DFT results

[r²SCAN] β-gallium sesquioxide, Zr_Ga defect, charge +1, on the Ga site with 6 O at 1.94 to 2.07 Å, atom: Ga with 4 O at 1.82 to 1.86 Å, 3.3 Å from the defect: ground-state q_Bader(Ga) = 1.92 e, shift in the QTAIM atomic charge of Ga from its value in the defect-free crystal = 0.01 e
[r²SCAN] cubic gallium monoarsenide, Mo_i defect, in the q = 0 charge state: mean Bader charge on 4 Ga atoms at 2.6 Å from the defect centre = 0.61 e, mean Bader charge on 6 As atoms at 2.9 Å from the defect centre = -0.72 e, mean Bader charge on 5 Ga atoms at 4.7 Å from the defect centre = 0.67 e, mean Bader charge on 4 As atoms at 5.0 Å from the defect centre = -0.64 e
[r²SCAN] indium gallium zinc oxide (P2/m, no. 10), H_i–Mg_Zn, row-ordered Ga/Zn, charge state +1: Bader effective charge of an individual Ga atom at a distance of 3.9 Å from the defect center = 1.92 e, Bader effective charge of an individual Zn atom at a distance of 3.9 Å from the defect center = 1.32 e, Bader effective charge of an individual Zn atom at a distance of 4.2 Å from the defect center = 1.33 e, Bader effective charge of an individual Ga atom at a distance of 4.2 Å from the defect center = 1.93 e, Bader effective charge of an individual O atom at a distance of 5.1 Å from the defect center = -1.31 e
[r2SCAN on r2SCAN+rVV10 geometries] pristine GaN(10-10), surface Ga atom (bonded to 3 N, and to Cl of the adsorbate; 0.1 Å above the adsorbate-free surface's top heavy atom) beside reacted BCl3 (split into BCl2 (on N) and Cl (on Ga)), surface concentration Γ = 1.01 nm⁻² (remark: other products may be lower): ground-state partial charge on Ga from Bader analysis = 1.62 e, net Bader charge of the core-ionized gallium atom, core-hole charge included = 1.93 e
[r²SCAN] 3C-gallium monophosphide, V_P defect, charge +1, atom: Ga with 3 P at 2.31 Å, 2.7 Å from the defect (remark: the vacancy's electrons may be shared out unevenly): ground-state q_Bader(Ga) = 0.72 e, shift in the QTAIM atomic charge of Ga from its value in the defect-free crystal = -0.08 e
[r²SCAN] aluminium nitride (P6_3mc, no. 186), Ga substituting for Al at the I2 intrinsic stacking fault on (0001), in the q = 0 charge state: QTAIM charge of Ga in the site adjacent to the fault plane = 1.63 e, nearest-neighbour distance of Ga at the site closest to the fault plane = 1.945 angstrom, Q_Bader(Ga), far from the fault = 1.66 e, dNN(Ga) far from the fault = 1.941 angstrom, relaxation volume Ω_rel in the bulk-like region distant from the fault = 1.9 Å^3
[r²SCAN] Cu (Fm-3m), Ga on Cu's site at the top of the slip by 1/2[1-10] on (110): QTAIM charge of Ga in the site adjacent to the fault plane = 0.26 e, nearest-neighbour distance of Ga at the site closest to the fault plane = 2.346 angstrom, Q_Bader(Ga), far from the fault = 0.27 e, dNN(Ga) far from the fault = 2.548 angstrom, relaxation volume Ω_rel in the bulk-like region distant from the fault = 2.8 Å^3
[r²SCAN] scandium trialuminide (Pm-3m, no. 221), Ga_Al defect: QTAIM atomic charge q(Ga) = -1.06 e, atomic magnetic moment of gallium = 0.0 Bohr magnetons, relaxation volume ΔV_rel = -0.8 Å^3, nearest Ga–Sc separation = 2.87 angstrom, nearest Ga–Al separation = 2.90 angstrom